Simulation summary

optB88-vdW on rev-vdW-DF2 geometries run on 4H-SiC(0001), with one OH on each top Si atom, ordered monolayer of the silanetriol C6H7F9O3Si (O-H* + R-Si(OH)3 → O-Si(OH)2R* + H2O, R = 1H,1H,2H,2H-perfluorohexyl), 3.05 molecules per nm², 1 per cell (remark: not checked against measurements; on the hexagonally stacked one of this polytype's two terraces; the silanes aren't cross-linked) finished: per-molecule reaction energy ΔE_r (from the uncoated surface and gaseous reactant, ΔE_r < 0 favorable) = -1.38 eV
DD-PBE0 on HSE06 geometries run on wurtzite AlN [P63mc], B on Al's site next to Si on Al's site, charge 0, spin 1/2, about C1 symmetry, nucleus: Al with 4 N at 1.88 to 1.95 Å, 3.21 Å from the atom with the most spin finished: quadrupole coupling constant C_Q(²⁷Al) = -4.27 MHz, spin-up minus spin-down electron count in the atom's Voronoi cell = 0.022 electrons
LAK with a full core hole on r2SCAN geometries run on amorphous 1:3:2 indium-gallium-zinc oxide, O atom (neighbours Ga at 1.93 Å (which has 4 O), Ga at 1.93 Å (4 O), Zn at 1.99 Å (4 O), Zn at 2.16 Å (4 O); 1.76 Å from the defect) at an O vacancy (charge +2; the missing O was bonded to 1 In, 1 Ga and 2 Zn; nearest metals Ga at 2.0 Å, Zn at 2.1 Å, Zn at 2.5 Å, In at 2.7 Å and Ga at 3.5 Å), broadening = 1 eV, energy calibrated to expt. ZnO peak (remark: not checked against measurements; a learned potential made the glass; includes a lasting rearrangement of the glass) finished: O K-edge XANES peak height (absolute cross section, peak 1 of 3) = 1.67 Mb, cross section at the 2nd of 3 maxima in the O K-edge NEXAFS = 0.66 Mb, O K-edge XAS peak height (absolute cross section, 3rd of 3 peaks) = 0.45 Mb
DFT-PBEsol run on bare β-Si3N4(0001), band of the antisymmetric N-C stretch of CH3 bonded to N (mixed with the rock of CH3 bonded to N; one mode per cell) at the reacting site after the step SiMe3(NMe2) → SiMe3* + NMe2*, 1.5 nm² cell (remark: the product may have lower forms) finished: avg. bond length (stretching bonds) = 1.447 Å
RPBE//rev-vdW-DF2 run on the reaction 6 W(s) + (CH3)3CNH2(g) → W2N(s) + 4 WC(s) + 11/2 H2(g) (remark: not checked against measurements) finished: reaction energy (electronic) = 1.54 eV, ΔG at 200 °C with each gas at 1 bar = -1.97 eV, ΔG at 300 °C with each gas at 1 bar = -2.44 eV, ΔG at 400 °C with each gas at 1 bar = -2.92 eV
DFT-HSE06 run on Ge4Se3S [P-1, No. 2], Ta on the Ge site (Ta_Ge), ordered alloy, Wyckoff position 2i with 1 S and 2 Se neighbors at an average distance of 2.53 Å finished: E_ZPL (electron capture, initial charge +1) = 0.73 eV
LAK on r2SCAN geometries run on amorphous In-Zn mixed oxide with a molar In-to-Zn ratio of 1:5, O atom (bonded to 1 In and 3 Zn; 2.85 Å from the defect) at an O vacancy holding two H (charge 0; as two H on metals; the missing O was bonded to 4 Zn; nearest metals Zn at 1.7 Å, Zn at 2.0 Å, Zn at 2.1 Å, Zn at 2.6 Å and In at 3.1 Å) (remark: such values missed their lab check; a learned potential made the glass) finished: ¹⁷O QCC (C_Q) = 1.76 MHz
r2SCAN+rVV10 with HSE06 band edges run on Al2SbAs [P-4m2, No. 115], Zn interstitial (Zn_i), ordered alloy, at the chemical-potential limit that minimizes the defect formation energy, μ_Zn = 0 eV referenced to the element (remark: a lower state may be missing; not checked against measurements) finished: ΔE_f(q = +2) with the Fermi energy at the VBM = 0.64 eV, ΔE_f(q = +1) with the Fermi energy at the VBM = 1.01 eV, ΔE_f(q = 0) with the Fermi energy at the VBM = 1.88 eV, defect formation energy at mid-gap = 1.68 eV
RPBE on rescaled r2SCAN geometries run on one chlorine atom introduced into the amorphous Ta50Si20N30 structure, in one cell, at the highest saddle of the easiest endless path, with nearby atoms Ta 2.24, Si 2.40, Ta 2.41, N 2.51, Ta 2.54 Å away, without zero-point energy (remark: not checked against measurements; the glass itself settled at a site, which makes this unsure; for H in metallic glasses such barriers are mostly above the measured ones; a learned potential made the glass) finished: activation energy for diffusion = 4.05 eV
r2SCAN+rVV10 run on an S vacancy with added N near the interface of amorphous Al2O3 on monolayer MoS2, 1.5 Å into the monolayer MoS2 from interface 1 (remark: one site in one model; not checked against measurements) finished: binding energy of N relative to a free N atom (positive if bound), charge state 0 before and after binding = 5.92 eV, E_b relative to an isolated N atom (positive if bound), E_F at the valence-band maximum of monolayer MoS2 = 6.04 eV, N binding energy vs. the free atom, positive when bound, E_F at the 1L-MoS2 mid-gap = 6.13 eV
DLPNO-CCSD(T)/CBS//B3LYP-D4 plus ωB97M-V/SMD solvation run on Si-C bond-breaking step in wet etching of low-k OSG (modeled by the Si(OH)3-CH3 cluster) by aqueous F⁻, associative pathway, 2 additional explicit waters, etchant concentration 1 mol/L (remark: this method missed its lab check; the change with temperature is unreliable) finished: log10 of the Eyring rate constant per bond (s⁻¹) at 80 °C and 1 M etchant = -9.9
DFT-HSE06 run on sapphire (alumina), complex of Ge on the Al site and F on the O site (Ge_Al–F_O), charge +1, spin 1/2, about C1 symmetry, nucleus: Al with 6 O at 1.86 to 1.97 Å, 3.55 Å from the atom with the most spin (remark: this charge is never the stable one; the isotropic part lacks core polarization) finished: smallest-magnitude principal value of the ²⁷Al hyperfine tensor = 6.74 MHz, aluminum-27 A-tensor principal value ranked second by magnitude = 7.05 MHz, largest-magnitude principal value of the ²⁷Al hyperfine tensor = 9.59 MHz